First-principles data

In the lab, ZnTe (F-43m) shows an ionisation energy of 5.79 eV.
Task: estimate the HSE06@PBE result for wurtzite ZnTe(11-20) surface (space group P6$_3$mc) (8.6 Å thick).
Answer: valence band maximum below the vacuum level 5.8 eV